Computed values

oxygen vacancy in amorphous In–Sb–O (In:Sb = 5:1) | r2SCAN meta-GGA (remark: a learned potential made the glass; not checked against measurements) | standard deviation over sites of the lowest single-hop barrier (charge +2, the vacancy moves) 0.24 eV
fluorine substituting for oxygen in amorphous indium zinc oxide with In:Zn = 1:2 | HISS (remark: a learned potential made the glass; not checked against measurements; a lower hop is often missed; one hop doesn't show how mobile it is) | standard deviation over sites of the lowest single-hop barrier (charge +1, F moves to another place) 0.75 eV